According to r2SCAN, a Zn atom (bonded to 4 O; to 5 O without the defect; 3.54 Å from the defect) at interstitial H (charge -1; as a hydroxyl; nearest metals Ga at 2.4 Å, Zn at 2.6 Å, Ga at 2.6 Å, In at 2.7 Å and In at 2.9 Å) in a-InGaZnO₄ cooled at a rate of 3 × 10¹² K/s (remark: not checked against measurements; a learned potential made the glass; metals trap two of the electrons, and in HSE06 such forms are almost never as stable as charge +1; includes a lasting rearrangement of the glass; without the cell's charged background, about 0.2 eV higher per unit of positive charge; with the core hole its sign may differ) has an initial-state Zn 1s binding-energy shift (relative to its element's mean in the defect-free film) of 0.25 eV and an initial-state Zn 1s binding-energy shift (relative to the same atom without the defect) of 0.19 eV.